Computed values

- monoclinic Na₄MgSi₂Se₆ [C2], -2% uniaxial strain along [100]: HSE longest distance from Si to its first shell of neighbours 2.305 Å, mean transverse strain 0.482 %